First-principles data

Calculations on Ba4SbBr3 (No. 13) with r2SCAN+rVV10 yield a distance between the nearest barium and antimony atoms of 3.33 Å and a distance between the nearest barium and bromine atoms of 3.34 Å.
Calculations on Na2Hg(HF2)F4 (No. 58) with r2SCAN meta-GGA yield a distance between the nearest hydrogen and fluorine atoms of 1.14 Å, a distance between the nearest mercury and fluorine atoms of 2.05 Å and a distance between the nearest sodium and fluorine atoms of 2.27 Å.
Calculations on C26H20CoN10S2 (No. 12) with r2SCAN+rVV10 yield a distance between the nearest carbon and hydrogen atoms of 1.08 Å, a distance between the nearest carbon and nitrogen atoms of 1.18 Å, a smallest carbon–carbon separation d_min of 1.36 Å, a distance between the nearest carbon and sulfur atoms of 1.62 Å and a distance between the nearest cobalt and nitrogen atoms of 2.08 Å.
With r2SCAN meta-GGA, we obtain for CuAl2(P2O7)2 (No. 14) a distance between the nearest phosphorus and oxygen atoms of 1.48 Å, a distance between the nearest aluminum and oxygen atoms of 1.83 Å and a distance between the nearest copper and oxygen atoms of 1.92 Å.
With r2SCAN meta-GGA, we obtain for Pd8AlSi2 (No. 12) a distance between the nearest palladium and silicon atoms of 2.36 Å and a distance between the nearest palladium and aluminum atoms of 2.51 Å.
With r2SCAN+rVV10, we obtain for Rb6OTe2 (No. 164) a distance between the nearest rubidium and oxygen atoms of 2.71 Å and a distance between the nearest rubidium and tellurium atoms of 3.72 Å.
With r2SCAN+rVV10, we obtain for GaAl4Sb5 (No. 44) a distance between the nearest gallium and antimony atoms of 2.65 Å and a distance between the nearest aluminum and antimony atoms of 2.66 Å.
With r2SCAN+U, we obtain for Na2Mn2Cl3F3 (No. 155) a distance between the nearest manganese and fluorine atoms of 2.17 Å, a distance between the nearest sodium and fluorine atoms of 2.40 Å and a distance between the nearest manganese and chlorine atoms of 2.46 Å.
Calculations on CoSn4 (No. 142) with r2SCAN meta-GGA yield a distance between the nearest cobalt and tin atoms of 2.67 Å.
With r2SCAN meta-GGA, we obtain for Zr2Sb (Pnma) a distance between the nearest zirconium and antimony atoms of 2.87 Å.
With r2SCAN meta-GGA, we obtain for K4Pa3UO12 (No. 229) a distance between the nearest uranium and oxygen atoms of 2.16 Å, a distance between the nearest protactinium and oxygen atoms of 2.17 Å and a distance between the nearest potassium and oxygen atoms of 3.07 Å.
With r2SCAN+rVV10, we obtain for GeIrTe4 (No. 12) a distance between the nearest iridium and tellurium atoms of 2.65 Å and a distance between the nearest germanium and tellurium atoms of 2.77 Å.
Calculations on Li4Co3O7 (No. 2) with r2SCAN+U yield a distance between the nearest cobalt and oxygen atoms of 1.83 Å and a distance between the nearest lithium and oxygen atoms of 1.98 Å.
Calculations on SnGe2Se2S (Cmc21) with r2SCAN+rVV10 yield a distance between the nearest germanium and sulfur atoms of 2.40 Å, a distance between the nearest germanium and selenium atoms of 2.52 Å and a distance between the nearest tin and sulfur atoms of 2.63 Å.
With r2SCAN meta-GGA, we obtain for Li8PoO6 (R-3) a distance between the nearest lithium and oxygen atoms of 1.88 Å and a distance between the nearest polonium and oxygen atoms of 2.26 Å.
With r2SCAN+rVV10, we obtain for SnGeS2 (No. 6) a distance between the nearest germanium and sulfur atoms of 2.45 Å and a distance between the nearest tin and sulfur atoms of 2.59 Å.
With r2SCAN+U, we obtain for TlFeP3O9 (No. 1) a distance between the nearest phosphorus and oxygen atoms of 1.48 Å, a distance between the nearest iron and oxygen atoms of 2.10 Å and a distance between the nearest thallium and oxygen atoms of 2.83 Å.
With r2SCAN+rVV10, we obtain for Na2Pb3ThS6 (No. 12) a distance between the nearest thorium and sulfur atoms of 2.78 Å, a distance between the nearest sodium and sulfur atoms of 2.90 Å and a distance between the nearest lead and sulfur atoms of 2.91 Å.
Calculations on C15 Laves phase BaPd2 (Fd-3m) with r2SCAN meta-GGA yield a smallest palladium–palladium separation d_min of 2.83 Å and a distance between the nearest barium and palladium atoms of 3.32 Å.
Calculations on SrPt3Ge (No. 63) with r2SCAN meta-GGA yield a distance between the nearest platinum and germanium atoms of 2.37 Å and a distance between the nearest strontium and platinum atoms of 3.05 Å.
With r2SCAN+rVV10, we obtain for BeCl2·4H2O (No. 14) a distance between the nearest oxygen and hydrogen atoms of 0.98 Å, a distance between the nearest beryllium and oxygen atoms of 1.61 Å and a distance between the nearest hydrogen and chlorine atoms of 1.99 Å.
Calculations on Na3Sr2NpS6 (C2/m) with r2SCAN+rVV10 yield a distance between the nearest neptunium and sulfur atoms of 2.61 Å, a distance between the nearest sodium and sulfur atoms of 2.84 Å and a distance between the nearest strontium and sulfur atoms of 2.95 Å.
Calculations on BaYAuSi3 (No. 69) with r2SCAN meta-GGA yield a smallest silicon–silicon separation d_min of 2.35 Å, a distance between the nearest gold and silicon atoms of 2.36 Å, a distance between the nearest yttrium and silicon atoms of 3.29 Å and a distance between the nearest barium and silicon atoms of 3.30 Å.
With r2SCAN meta-GGA, we obtain for Fe19Ge12 (No. 5) a distance between the nearest iron and germanium atoms of 2.40 Å and a smallest iron–iron separation d_min of 2.47 Å.
With r2SCAN meta-GGA, we obtain for KScNb6Cl18 (R3) a distance between the nearest niobium and chlorine atoms of 2.44 Å, a distance between the nearest scandium and chlorine atoms of 2.49 Å and a distance between the nearest potassium and chlorine atoms of 3.43 Å.
With r2SCAN meta-GGA, we obtain for VMnP (No. 62) a distance between the nearest manganese and phosphorus atoms of 2.27 Å and a distance between the nearest vanadium and phosphorus atoms of 2.44 Å.
With r2SCAN meta-GGA, we obtain for Gd3IO8 (Cmcm) a distance between the nearest iodine and oxygen atoms of 1.85 Å and a distance between the nearest gadolinium and oxygen atoms of 2.24 Å.
Calculations on CaRhZn (No. 62) with r2SCAN meta-GGA yield a distance between the nearest rhodium and zinc atoms of 2.54 Å and a distance between the nearest calcium and rhodium atoms of 2.99 Å.
With r2SCAN meta-GGA, we obtain for Sr2AgSn6 (No. 38) a distance between the nearest silver and tin atoms of 2.69 Å, a smallest tin–tin separation d_min of 2.85 Å and a distance between the nearest strontium and tin atoms of 3.41 Å.
Calculations on C15H12AgN3O3S (P-1) with r2SCAN+rVV10 yield a distance between the nearest carbon and hydrogen atoms of 1.08 Å, a distance between the nearest oxygen and nitrogen atoms of 1.24 Å, a distance between the nearest carbon and nitrogen atoms of 1.33 Å, a smallest carbon–carbon separation d_min of 1.37 Å, a distance between the nearest carbon and sulfur atoms of 1.74 Å and a distance between the nearest silver and nitrogen atoms of 2.20 Å.
Calculations on C15H14ClCuN3O6 (P-1) with r2SCAN+rVV10 yield a distance between the nearest hydrogen and oxygen atoms of 0.99 Å, a distance between the nearest nitrogen and hydrogen atoms of 1.04 Å, a distance between the nearest hydrogen and carbon atoms of 1.08 Å, a distance between the nearest nitrogen and oxygen atoms of 1.24 Å, a distance between the nearest carbon and oxygen atoms of 1.26 Å and a distance between the nearest nitrogen and carbon atoms of 1.29 Å.
Calculations on YZn2Ga2 (No. 139) with r2SCAN meta-GGA yield a smallest gallium–gallium separation d_min of 2.42 Å, a distance between the nearest zinc and gallium atoms of 2.52 Å and a distance between the nearest yttrium and gallium atoms of 3.13 Å.